Simulation summary

Formula  Space group  Functional  Average nearest-neighbor distance around Nb (CN = 12) [angstrom]
orthorhombic TaNb₃Pt₅  Imm2, orthorhombic  DFT-r2SCAN  2.869
triclinic TaNb₃Ir₈  P1, triclinic  DFT-r2SCAN  2.810
TiNbCo2Pt2Al2  C222  DFT-PBEsol  2.701
orthorhombic TaNbMo₂Co₁₀Al₂  Imm2, orthorhombic  DFT-r2SCAN  2.587